Calculated properties

[r2SCAN] Rh5Ga6 (Immm): mean atomic volume = 14.3 Å³ per atom